First-principles data

We ran v2-sregTM on a Sn-for-Te substitution (Sn_Te) (site 1 of 3) in 1T'-TaTe2 (C2/m, #12) (8.33% Sn) and found that its near-Fermi-level density of states (DOS, window half-width ≈ 0.4 eV) is 0.505 states/eV per atom.

We ran r2SCAN+rVV10 on Mn substituting for Ti (site 1 of 2) in Zr2Ti4CrN7 (I4/mmm) (12.5% Mn) (remark: not the ground state) and found that its near-Fermi-level density of states (DOS, window half-width ≈ 0.4 eV) is 0.373 states/eV per atom, its DOS spin polarization near E_F is -1.23 %, its total magnetization of the cell is 8.666 μ_B and its largest local magnetic moment (spin contribution) is 3.751 μ_B.

We ran DFT-PBEsol on a neutral Nb antisite on the Ru site (Nb_Ru) (site 1 of 2) in Nb5Ru3 (P4/mmm, #123) (32-atom cell) and found that its near-Fermi-level density of states (DOS, window half-width ≈ 0.4 eV) is 0.956 states/eV per atom.

We ran DFT (LDA) on an Ag-for-Mg substitution (Ag_Mg) in ordered CaMg0.5Zn1.5 (P63/mmc, #194) (1 in 6) and found that its near-Fermi-level density of states (DOS, window half-width ≈ 0.4 eV) is 0.542 states/eV per atom.

We ran DFT (LDA) on a neutral C vacancy defect (Vac_C) in Si5C (Cmc21, #36) (60-atom cell) and found that its near-Fermi-level density of states (DOS, window half-width ≈ 0.4 eV) is 0.085 states/eV per atom.

When Ni3Zn2B (C2/m) is calculated with DFT-PBEsol, the near-Fermi-level density of states (DOS, window half-width ≈ 0.4 eV) is 0.405 states/eV per atom.

When a Zn-for-Ni substitution (Zn_Ni) in WNiAl2 (Fm-3m, #225) (1 in 8) is calculated with DFT-PBEsol, the near-Fermi-level density of states (DOS, window half-width ≈ 0.4 eV) is 0.765 states/eV per atom.

We ran r2SCAN+D3(BJ) on a neutral Se vacancy defect (Vac_Se) (site 1 of 3) in Sc6SnSe5 (C2/m, #12) (36-atom cell) and found that its near-Fermi-level density of states (DOS, window half-width ≈ 0.4 eV) is 0.534 states/eV per atom.